CdZn3O4 (P-4m2) by LDA → mean atomic volume 12.3 Å3/atom